First-principles data

Calculations on Fe7 N2 (C2221, orthorhombic) with r²SCAN yield a largest atom-resolved magnetic moment of 2.70 μB, a volume magnetization μ0M of 0.00 T, an unsigned degree of spin polarisation at EF of 0.00 % and a magnetic energy difference ΔE = E_other − EFM (lowest-energy other order) of -5 meV per magnetic atom.
Calculations on Zr3V2MnGe3 (Pmmn) with r²SCAN yield an elastic shear modulus of 81 GPa and an elastic modulus of 201 GPa.
Calculations on the (0001) surface of LiTm2PS2 (P-3m1) (against: TiO2) with r²SCAN (remark: 4f levels left out) yield an ionization potential (semilocal DFT) of 3.97 eV and an electron affinity χ from a semilocal functional of 3.05 eV.
With r²SCAN, we obtain for Al8 C1 N4 O4 (P3, trigonal) a total magnetic moment per atom of 0.00 μB per atom.
Calculations on Sr2Nd2O5 (R-3m) with HSE (remark: 4f levels left out) yield a calculated minimum direct energy gap of 5.35 eV.
Calculations on Fe26 Pt3 (R3m, rhombohedral) with r²SCAN yield a specific surface energy of the easiest face in its most favourable termination of 2.11 J/m² and a proportion of platinum on the lowest-energy crystal face as viewed from above of 9 %.
Calculations on Cu1 Ga2 Li1 S4 (I-42m, tetragonal) with HSE yield a calculated minimum direct energy gap of 2.44 eV and a calculated band gap in the presence of spin-orbit coupling of 2.44 eV.
Calculations on the (0001) surface of Cr4Si2O9F2 (P321) with r2SCAN+U+rVV10 yield a surface formation energy of 0.15 J/m².
With r2SCAN+rVV10, we obtain for O22 S4 Sb3 V1 (P1, triclinic) an incompressibility of 46 GPa.
With r2SCAN+rVV10, we obtain for the (100) surface plane of Cl1 La4 O8 P1 Si2 (P21/m, monoclinic) an ionization potential (semilocal DFT) of 4.23 eV and an electron affinity χ from a semilocal functional of 1.80 eV.
Calculations on Mo4 Nb7 O32 Re1 (P1, triclinic) with DD-r2SCANH with spin-orbit coupling yield a calculated band-gap energy of 1.40 eV.
With r2SCAN+U, we obtain for Co7 F16 Pb1 (I422, tetragonal) a formation energy per atom of -2.31 eV/atom.
Calculations on BaLa3Cu20Au4 (Pm) with GGA-PBEsol yield an elastic shear modulus of 30 GPa and an elastic modulus of 83 GPa.
Calculations on the (010) surface plane of As2 Cs1 Ga1 Li1 Rb1 (Cmce, orthorhombic) with HSE06, as a correction to r2SCAN+rVV10 yield an IP (HSE06) of 1.48 eV and a depth of the HSE06 conduction band edge below the vacuum level at the most stable surface of -0.05 eV.
Calculations on the (01-12) surface plane of Al1 Co3 O6 (R3, rhombohedral) (no spin) with r²SCAN yield a surface formation energy of 1.87 J/m².
With r²SCAN, we obtain for the (311) surface plane of Be1 Mg15 O16 (F-43m, cubic) (remark: perhaps lowered by a distortion) a surface formation energy of 0.80 J/m².
With r²SCAN, we obtain for Gd1 Ge38 Na1 S32 Se8 (P1, triclinic) a volume of 22.8 Å³/atom.
When MnBi (P63/mmc) is measured, the density is 9040 kg/m³ (NiAs type). Calculations on low-temperature phase MnBi (P63/mmc) with r²SCAN yield a mass density of 9.01 g/cc, an E_hull (compound itself excluded from the hull) of -45 meV per atom, an atomization energy per atom of 2.80 eV/atom and a total density of states (TDOS) at EF of 0.37 per eV per atom.
With r2SCAN+rVV10, we obtain for Ag1 Br1 Cs1 K1 Se1 (Cmc21, orthorhombic) a volume of 33.6 Å³/atom.
With r²SCAN, we obtain for ordered Mg0.75Zn1.25PtO4 (Cm, monoclinic) a volume of 11.1 Å³/atom.
With r²SCAN, we obtain for Hf3CN (R3m) a volume of 14.4 Å³/atom.
With r²SCAN, we obtain for the (041) surface plane of Fe2 Ge2 Si1 Zr3 (Cmcm, orthorhombic) (remark: perhaps lowered by a distortion) a surface formation energy of 1.70 J/m².
Calculations on Mo11 N16 (R-3m, rhombohedral) with r²SCAN (remark: the magnetic order is undecided) yield a largest atom-resolved magnetic moment of 0.41 μB, a volume magnetization μ0M of 0.00 T, an unsigned degree of spin polarisation at EF of 0.00 % and a magnetic energy difference ΔE = E_other − EFM (lowest-energy other order) of -3 meV per magnetic atom.
Calculations on HgCrO4 (Pmn21) with r2SCAN+U yield a formation energy per atom of -1.24 eV/atom.